amorphous MoO3 with 4.1 OH per nm² (a model of molybdenum's native oxide), carrying the product of MoOCl4 → MoOCl3* + Cl*, H2 adsorbed, 1.46 nm² cell | r²SCAN+rVV10 (remark: one patch of a glass that a learned potential made; the precursor's own reaction is doubtful) | d_min(H_molecule–O_surface) 2.99 angstrom | net QTAIM (Bader) charge of the adsorbed species 0.00 e